{"compound": "triclinic Ga11ScGe6O30", "space_group": "P1, #1", "method": "PBEsol", "remark": "doubtful: the cell isn't fully relaxed", "formation energy per atom [eV atom⁻¹]": -1.91}
{"compound": "monoclinic SnVHf2S8", "space_group": "P2/m, #10", "system": "free-standing 2D crystal, 1 layer", "method": "rVV10", "formation energy per atom [eV atom⁻¹]": -1.06}
{"compound": "orthorhombic K4Ag2SbBi", "space_group": "Amm2, #38", "method": "LDA", "formation energy per atom [eV atom⁻¹]": -0.37}
{"compound": "tetragonal ordered Hf0.5Zr0.5Si0.5Ge0.5O4", "space_group": "I-4m2, #119", "method": "SevenNet-0 (machine-learned potential)", "formation energy per atom [eV atom⁻¹]": -2.86}